We ran r2SCAN+rVV10 on the CH4 adsorption complex on OH-covered amorphous Al2O3, with 7.2 OH groups/nm² (non-dissociative adsorption, θ = 0.90 nm⁻²) (remark: one small patch, and a learned potential made the glass; the surface is metastable, as it has a lower form) and found that its min. nonbonded d(C···H), C in adsorbate, H in surface is 2.67 Å and its largest change in carbon-hydrogen bond length on adsorption is 0.003 Å.

When pyrrole adsorbed on amorphous SiO2 with 4.1 OH per nm² (non-dissociative adsorption, θ = 0.69 nm⁻²) is calculated with r2SCAN+rVV10 (remark: one small patch, and a learned potential made the glass; the surface is metastable, as it has a lower form), the min. nonbonded d(C···H), C in adsorbate, H in surface is 2.11 Å.

When pyridine adsorbed on GaN(0001), with NH2 on three in four of the top Ga atoms and NH3 on the rest (non-dissociative adsorption, θ = 0.95 nm⁻²) is calculated with r2SCAN+rVV10 (remark: the slab has an unscreened polarization field), the min. nonbonded d(C···H), C in adsorbate, H in surface is 2.70 Å.

We ran r2SCAN+rVV10 on CF3COOH adsorbed on diamond(100)-(2×1) with one H on each dimer atom (non-dissociative adsorption, θ = 0.99 nm⁻²) and found that its min. nonbonded d(C···H), C in adsorbate, H in surface is 2.52 Å, its largest change in carbon-fluorine bond length on adsorption is 0.005 Å, its largest change in carbon-oxygen bond length on adsorption is -0.004 Å and its largest change in oxygen-hydrogen bond length on adsorption is 0.002 Å.

We ran r2SCAN+rVV10 on CO/Si(100)-(2×1) with OH and H on opposite ends of each dimer and every OH on the same side of the row (non-dissociative adsorption, θ = 0.85 nm⁻²) (remark: at best metastable, as a reacted form is lower in r2SCAN+rVV10) and found that its min. nonbonded d(C···H), C in adsorbate, H in surface is 2.10 Å and its largest change in carbon-oxygen bond length on adsorption is -0.002 Å.